DFT results

compound & case & theory & remark & result \\
\hline
substrate-free ZrO2 film 4 cation layers thick, cut parallel to the (111) plane of the cubic Fm-3m crystal & bare, held to its symmetry & HSE06 on r²SCAN+rVV10 geometries & not checked against measurements; keeps its phase only while its symmetry is held & specific surface energy (mean of both faces) 0.97 J/m2; energy with respect to the bulk monoclinic (P21/c) phase 507.7 meV per cation; absolute difference in E_vac between the top and bottom surfaces 0.00 eV \\
freestanding (101)-oriented tetragonal HfO2 (P42/nmc) thin film with a thickness of 6 cation layers & indexed on a 3.6 × 3.6 × 5.2 Å cell, with 2 H2O taken up on each face per 45 Å² cell & r²SCAN+rVV10 & this method missed its lab check & specific surface energy (mean of both faces, relative to the crystal and free H2O at 0 K) 0.41 J/m2; total-energy change on adsorption per H2O added to the pristine slab (negative if stabilizing) -1.608 eV \\
free-standing Hf0.5Zr0.5O2 slab (parent phase: monoclinic P21/c, orientation: (-111), cation layers: 5) & Hf and Zr in alternate planes, with 1 × (O replaced by 2 Cl) on each face per 44 Å² cell & LDA on r²SCAN+rVV10 geometries & not checked against measurements & specific surface energy (mean of both faces, relative to the crystal and free HCl and H2O at 0 K) 0.51 J/m2; energy with respect to the bulk monoclinic (P21/c) phase and isolated HCl and H2O molecules at 0 K 140.9 meV per cation; total-energy change per oxygen atom of the bare film replaced by 2 Cl, with uptake of HCl and release of H2O (exothermic if negative) -2.273 eV; absolute difference in E_vac between the top and bottom surfaces 0.03 eV \\